r2SCAN gives substitutional W on the Al sublattice at an anti-phase boundary on (112) in AlNi [Pm-3m, #221] (fault vector 1/2[11-1]) a Bader charge of W (on the site nearest the fault plane) of -0.52 e, a distance from W to its nearest atom (on the site nearest the fault plane) of 2.452 Å, a Bader charge of W (far from the fault) of 0.40 e, a distance from W to its nearest atom (far from the fault) of 2.481 Å and a relaxation volume (far from the fault) of 5.0 Å³. r²SCAN on r²SCAN+rVV10 geometries predicts that a surface W atom (bonded to 10 W, and to C and O of the adsorbate; 0.1 Å above the adsorbate-free surface's top heavy atom; one of 3 alike) beside the adsorbed product of the step Ru(dmbd)(CO)3 → Ru(dmbd)(CO)2* + CO* (dmbd = 2,3-dimethylbutadiene) on adsorbate-free W(110) (surface coverage 0.88 nm⁻²) (remark: the product may have lower forms) has a Bader charge of W (ground state) of 0.29 e, a Bader charge of W (with the core hole, counting its charge) of -0.27 e and a range of the initial-state W 4f7/2 shifts over the like atoms (highest less lowest) of 0.18 eV. r2SCAN gives the W_Ti defect in AlTiN2 [I41/amd, #141] (atomically ordered alloy) a Bader charge of W of 1.74 e, a magnetic moment of W of 0.0 μB, a relaxation volume of 1.3 Å³ and a shortest W-N distance of 2.11 Å. r2SCAN predicts that a W atom (bonded to 2 O at 2.18 to 2.35 Å and 7 W at 2.59 to 3.15 Å; 2.7 Å from the defect's centre; in the electrode's outer plane) at a W vacancy (in the electrode's outer plane) in a stack of monoclinic HfO2(010) sandwiched between W(110) electrodes with 5.6 additional O atoms/nm² (remark: one small model of the interface) has a Bader charge of W (ground state) of 0.45 e.